Computed values

Calculations on Ag2 F7 Hf1 (space group C2/c) with DFT-r2SCAN yield a volume of 12 Å³ per atom.
Calculations on As1 Hg1 P1 (space group P3m1) with GW (G0W0 from r2SCAN) yield a calculated least direct gap of 1.69 eV, a quasiparticle weight at valence top of 0.76, a quasiparticle weight at conduction bottom of 0.79, a calculated band gap with spin-orbit coupling of 0.90 eV and a calculated least direct gap with spin-orbit coupling of 1.63 eV.
With DFT-r2SCAN, we obtain for Al1 Cu3 La4 (space group Pmm2) a states at the Fermi level per eV per atom of its element (La 5d) of 1.21, a states at the Fermi level per eV per atom of its element (La 4f) of 0.12, a states at the Fermi level per eV per atom of its element (Cu 3d) of 0.083 and a states at the Fermi level per eV per atom of its element (Al 3p) of 0.68.
With DFT-r2SCAN, we obtain for Co1 Ta1 (space group P6_3/mmc) a sizes of spin moments (with spin-orbit coupling, Co) of 0.34 μB and a net spin moment (with spin-orbit coupling) of 0.48 μB per formula unit.
With DFT-r2SCAN, we obtain for Ir2ZnAl8 (space group C2/m) a states at Fermi level with spin-orbit coupling of 0.22 per eV per atom and a cohesive energy with spin-orbit coupling of 4.41 eV/atom.
Calculations on Fe14 Mn1 V1 (space group Cmmm) with DFT-r2SCAN yield a quadrupole coupling size (Mn) of 16.1 MHz and a highest NQR line (Mn) of 4.36 MHz.
Calculations on C36H28CuN2O2 (space group P-1) with r2SCAN+rVV10 yield a field gradient Vzz (N) of -3.79 ×10²¹ V/m², a field gradient's asymmetry (N) of 0.94, a quadrupole coupling size (N) of 1.87 MHz, a highest NQR line (N) of 1.85 MHz, a field gradient Vzz (Cu) of 2.65 ×10²¹ V/m² and a field gradient's asymmetry (Cu) of 0.66.
With DFT-r2SCAN, we obtain for Mg1 Ni6 Si6 (space group P6/mmm) an elastic constant (C11) of 282 GPa, an elastic constant (C12) of 125 GPa, an elastic constant (C13) of 96.1 GPa, an elastic constant (C33) of 454 GPa and an elastic constant (C44) of 72.4 GPa.
With r2SCAN+rVV10, we obtain for Cd1 K1 Te3 U1 (space group P2_1/m) a volume of 36 Å³ per atom.
Calculations on Ca2B2O5 (space group P21/c) with r2SCAN shifted to the HSE06 gap yield a refractive index at 589 nm (at 33° from a) of 1.61, a refractive index at 589 nm (at 30° from c) of 1.69 and a refractive index at 589 nm (along b) of 1.70.
With DFT-r2SCAN, we obtain for Ba6SrMg5 (space group Immm) a states at the Fermi level of 0.95 per eV per atom.
With DFT-r2SCAN, we obtain for Cu9 Mg1 Y2 (space group R-3m) a volume of 15 Å³ per atom.
With DFT-r2SCAN, we obtain for Al3 Cu1 Sr1 (space group I4mm) a calculated band gap of 0.0 eV.
With r2SCAN+rVV10, we obtain for (H3O)2C2O2N8 (space group C2/m) a density of 2.00 g/cm³.
With r2SCAN+rVV10, we obtain for C13H16Br2Zr (space group P-1) an elastic constant (C44) of 6.9 GPa, an elastic constant (C55) of 5.5 GPa, an elastic constant (C66) of 7.1 GPa, an elastic constant (C14) of -1.2 GPa, an elastic constant (C15) of -0.4 GPa and an elastic constant (C16) of 0.4 GPa.
With DFT-r2SCAN, we obtain for AmTiO3Cl (space group C2/m) a magnetic moment of 1.0 μB per atom.